Computed values

gaseous SF2Br⁻, singlet, anion of: bromodifluorosulfur by ωB97X-D3(BJ) => zero-point energy 0.138 eV
the gas-phase ion-pair formation e⁻ + SeH(tBu) → SeH⁻ + tBu⁺ + e⁻ by PBE0-D3(BJ)//ωB97X-D3(BJ) (remark: not checked against measurements) => thermochemical threshold energy at 0 K 7.08 eV
a-In–Ga–Zn–O with cation ratio In:Ga:Zn = 1:3:2, Ga atom (bonded to 4 O; 3.70 Å from the defect) at an O vacancy holding one H (charge +1; as H on metal; the missing O was bonded to 2 In, 1 Ga and 1 Zn; nearest metals In at 2.1 Å, In at 2.2 Å, Ga at 2.2 Å, Zn at 2.6 Å and Zn at 3.6 Å) by r2SCAN (remark: such values missed their lab check; a learned potential made the glass) => quadrupole coupling C_Q of ⁷¹Ga 9.7 MHz, field-gradient asymmetry η 0.21
one Re atom on unsupported monolayer h-BN with one missing B atom by rev-vdW-DF2 on r2SCAN+rVV10 geometries (remark: the same calculation in r2SCAN+rVV10 missed its lab check) => energy relative to an adatom on the pristine sheet (at its deepest site) -9.01 eV, energy relative to an adatom on the pristine sheet (at the transition state for passing through) -7.90 eV